Calculated properties

compound	space group	functional	remark	net spin moment [μB/atom]
Sm3MgMn4Si4	P4mm	r²SCAN	4f moments left out	0.00
Sr2Ti3O8	Cmm2	r2SCANh	-	0.00